First-principles data

Zr₂ZnN(001) surface [No. 63], 4.4-Å-thick slab | r2SCAN+SOC | DOS within ~0.2 eV of E_F: 0.623 states/eV per atom
GdScSi [No. 139] | PBEsol | DOS within ~0.2 eV of E_F: 0.839 states/eV per atom | spin polarization near E_F: 13.85 % | max. atomic spin moment m_s: 7.274 μ_B